P-4m2 InGaSb<sub>2</sub>(112) [zincblende (110)] with a F-43m AlSb(110) overlayer by r2SCAN+rVV10 → work of separation 1.35 J/m², shortest distance across 2.66 Å, interface dipole 0.07 eV
Pnma HfSi(001) on Pm-3n V3Ge(111) by r2SCAN+rVV10 → work of separation 3.83 J/m², shortest distance across 2.37 Å, contact potential -0.17 eV
P6<sub>3</sub>/mmc Ti<sub>2</sub>InN(0001) with a Pnnm CuSe<sub>2</sub>(010) overlayer by r2SCAN+rVV10 → work of separation 4.11 J/m², shortest distance across 2.44 Å, contact potential 0.41 eV
Sn(100) on a Sr-terminated SrHfO<sub>3</sub>(101) (orthorhombic perovskite structure) substrate by r2SCAN+rVV10 (remark: this method failed a lab check: a work of adhesion's change between two substrates) → work of separation 0.81 J/m², work of adhesion (at most twice the metal's surface energy) 0.81 J/m², contact angle 68 degrees
I4/mcm Ni<sub>2</sub>B(101) with a P6<sub>3</sub>/mmc Be(0001) overlayer by r2SCAN+rVV10 → work of separation 4.24 J/m², shortest distance across 2.00 Å, contact potential 0.41 eV
I4/mmm Ca<sub>4</sub>P<sub>2</sub>O(101) with an I-42d CuAlTe<sub>2</sub>(001) overlayer by r2SCAN+rVV10 → work of separation 0.63 J/m², shortest distance across 2.53 Å, interface dipole 1.98 eV
R-3m BaNiF<sub>6</sub>(10-10) with a P-62m Pt<sub>2</sub>Ge(10-10) overlayer by r2SCAN+rVV10 (remark: this method failed a lab check: work of separation) → work of separation 0.98 J/m²
P-31c Ti<sub>3</sub>O(0001) with a P6<sub>3</sub>/mmc Ti<sub>2</sub>GaC(0001) overlayer by r2SCAN+rVV10 → work of separation 4.79 J/m², shortest distance across 2.11 Å, contact potential 0.65 eV